Computed values

- Zr-Pd-Au compound ZrPdAu₂ in Pmmn, no. 59: r2SCAN EFG tensor eigenvalue Vzz for Au 3.71 ×10²¹ V/m², Au quadrupolar asymmetry parameter ηQ 0.98, Au quadrupolar coupling constant CQ (absolute value) 49.0 MHz, max. NQR freq. (Au) 28.2 MHz
- Cs₃B₆H₁₂S₄Br in P6₃mc, no. 186, calculated at 300 K: r2SCAN lattice thermal conductivity κL of an individual 100 nm crystallite along the a axis 0.30 W/(m·K), lattice contribution to the thermal conductivity along b within one grain of size 100 nm 0.30 W/(m·K), c-axis lattice thermal conductivity of a single 100 nm grain 0.42 W/(m·K)
- Hf-Fe-Zn compound HfFe₄Zn₈ in I4/mmm, no. 139: r2SCAN with spin–orbit coupling orbital moment μL of Fe for spins parallel to the c axis 0.065 μB, orbital magnetic moment of iron with spins along the a axis 0.058 μB
- cubic double perovskite BiYBa₂O₆, valence-band holes: HSE06 with spin–orbit coupling Seebeck coefficient at 600 K and a carrier concentration of 1e+18 cm⁻³ 832 μV/K, Seebeck coefficient at 600 K and a carrier concentration of 1e+19 cm⁻³ 634 μV/K, Seebeck coefficient at 600 K and a carrier concentration of 1e+20 cm⁻³ 435 μV/K, Seebeck coefficient at 600 K and a carrier concentration of 1e+21 cm⁻³ 240 μV/K
- beta-K2SO4-type barium orthosilicate, native Si interstitial (Siᵢ): r2SCAN with HSE06 band edges number of unpaired spins in charge state 0 0.00
- Mg-Ir-Au compound Mg₄IrAu₂ in R3̄m, no. 166, Mössbauer signal from 193Ir nuclei: r2SCAN quadrupole splitting (QS) at the Ir site -0.60 mm/s, EFG tensor eigenvalue Vzz for Ir -3.89 ×10²¹ V/m², Ir quadrupolar asymmetry parameter ηQ 0.00
- K4GeO4 in P-1, holes: HSE06 with spin–orbit coupling (remark: The holes are so heavy that they may hop rather than move in bands, which the calculation assumes) peak relaxation-time-normalized power factor at 300 K 5.7 ×10¹⁰ W/(m K² s), peak relaxation-time-normalized power factor at 600 K 5.6 ×10¹⁰ W/(m K² s), peak relaxation-time-normalized power factor at 900 K 4.8 ×10¹⁰ W/(m K² s)
- V-Ru-Ir compound V₂Ru₃Ir₃ in P6̄m2, no. 187, Mössbauer signal from 193Ir nuclei: r2SCAN quadrupole splitting (QS) at the Ir site -0.65 mm/s, EFG tensor eigenvalue Vzz for Ir -4.21 ×10²¹ V/m², Ir quadrupolar asymmetry parameter ηQ 0.20
- orthorhombic tantalum(V) nitride, W-for-Ta substitution (W_Ta), Wyckoff site 8f, x = 0, y = 0.13, z = 0.56, chemical potentials fixed by the decomposition phases: r2SCAN with HSE06 band edges formation energy at the VBM for charge state +1 -1.03 eV, formation energy at the VBM for charge state 0 1.13 eV
- SiO₂ (silica) in I4̄2d, no. 122, calculated at 300 K: r2SCAN phonon thermal conductivity (κph) 16 W/(m·K), phonon thermal conductivity of the isotopically pure crystal 16 W/(m·K), lattice thermal conductivity at a grain size of 100 nm 13 W/(m·K), lattice thermal diffusivity 9.9 mm²/s, anharmonic linewidth/frequency (heat-capacity-weighted, %) 1.9 [lab value: SiO2 (amorphous, fused silica): thermal conductivity = 1.4 W/(m K) (bulk)]
- Ti₂O₉P₂ in P1̄, no. 2, calculated at 300 K: r2SCAN phonon thermal conductivity (κph) 3.2 W/(m·K), phonon thermal conductivity of the isotopically pure crystal 3.2 W/(m·K), lattice thermal conductivity at a grain size of 100 nm 2.6 W/(m·K), lattice thermal diffusivity 1.8 mm²/s, anharmonic linewidth/frequency (heat-capacity-weighted, %) 2.0
- Ir-Au-Sn compound Ir₂AuSn₄ in R3̄m, no. 166: r2SCAN Au quadrupolar coupling constant CQ (absolute value) 429 MHz, max. NQR freq. (Au) 214 MHz
- Cu2ZnGeTeS3 in Cm: GW (G0W0@r2SCAN) calculated bandgap energy 1.13 eV
- Ag₃BiCd₂O₆ (silver bismuth cadmium oxide) in C2/m, no. 12, neutral missing Cd atom (v_Cd), Cd-rich chemical potentials: r2SCAN (remark: ends as Ag on Cd's site beside a vacancy of Ag) E_form 4.04 eV
- Cs₂EuI₄ (cesium europium iodide) in I4/mmm, no. 139: r2SCAN with spin–orbit coupling MAE per unit volume 0.087 MJ/m³, MAE 0.20 meV per magnetic atom
- Fe-Ga compound Fe₃Ga₄ in C2/m, no. 12: r2SCAN with spin–orbit coupling MAE per unit volume 0.045 MJ/m³, MAE 0.0090 meV per magnetic atom
- CrNi14As in P4/mmm: r2SCAN with spin–orbit coupling orbital moment μL of Cr for spins parallel to the c axis 0.004 μB, orbital magnetic moment of chromium with spins along the a axis 0.009 μB
- Rh₂MnSb (rhodium manganese antimonide) in I4/mmm, no. 139: r2SCAN energy of the lowest plasmon mode 16.68 eV, hyperbolic bandwidth 0.00 eV
- AuIrF₆ (gold iridium fluoride) in P1̄, no. 2, Mössbauer signal from 193Ir nuclei: r2SCAN+rVV10 quadrupole splitting (QS) at the Ir site -4.71 mm/s, EFG tensor eigenvalue Vzz for Ir -27.9 ×10²¹ V/m², Ir quadrupolar asymmetry parameter ηQ 0.77
- SrIrO₃ (strontium iridium oxide) in R3̄c, no. 167: r2SCAN Ir quadrupolar coupling constant CQ (absolute value) 137 MHz, max. NQR freq. (Ir) 68.4 MHz
- Al₂CO (aluminum monoxycarbide) in I4̄2d, no. 122: r2SCAN (remark: signs depend on the cell's orientation) ionic contribution to the Pockels coefficient r41 -0.81 pm/V, ionic contribution to the Pockels coefficient r63 -0.63 pm/V
- Ba8Ag3Au2 in Cmmm: r2SCAN EFG tensor eigenvalue Vzz for Au 5.14 ×10²¹ V/m², Au quadrupolar asymmetry parameter ηQ 0.66, Au quadrupolar coupling constant CQ (absolute value) 68.0 MHz, max. NQR freq. (Au) 36.3 MHz
- CaYCuSeS2 in Cmcm: HSE06 with spin–orbit coupling Seebeck coefficient at zero doping and T = 900 K -283 μV/K
- SrCuSi4O10 in P4/ncc, at 300 K: r2SCAN frequency at which the normalised accumulated lattice thermal conductivity reaches 50% 97 cm^-1